DFT results

Task: estimate the DFT (r2SCAN) result for the (111) surface of L12 Pt3Ga (space group Pm-3m).
Answer: E<sub>vac</sub> − E<sub>F</sub> 5.06 eV

Task: estimate the DFT (r2SCAN) result for the (011) surface of OsPtSi (space group Pnma).
Answer: E<sub>vac</sub> − E<sub>F</sub> 5.12 eV

Task: estimate the r²SCAN+rVV10 result for a (001)-oriented surface of tetragonal ZrHfSr<sub>2</sub>Sb<sub>2</sub> (space group P-4m2).
Answer: E<sub>vac</sub> − E<sub>F</sub> 2.28 eV

Q: What does DFT (r2SCAN) give for a (110)-oriented surface of cubic InCa (space group Pm-3m)?
A: The E<sub>vac</sub> − E<sub>F</sub> is 3.17 eV.

Q: What does DFT-PBE give for a (311)-oriented surface of NaCl-type LaO?
A: The E<sub>vac</sub> − E<sub>F</sub> is 2.43 eV.

Task: estimate the r²SCAN+rVV10 result for a (101)-oriented surface of tetragonal Al<sub>4</sub>Ba (space group I4/mmm).
Answer: E<sub>vac</sub> − E<sub>F</sub> 2.48 eV

Task: estimate the DFT (r2SCAN) result for a (013)-oriented surface of orthorhombic VTh<sub>2</sub>N<sub>3</sub> (space group Immm).
Answer: E<sub>vac</sub> − E<sub>F</sub> 3.31 eV

Task: estimate the DFT (r2SCAN) result for a (211)-oriented surface of cubic AlZrAu<sub>2</sub> (space group Fm-3m).
Answer: E<sub>vac</sub> − E<sub>F</sub> 4.07 eV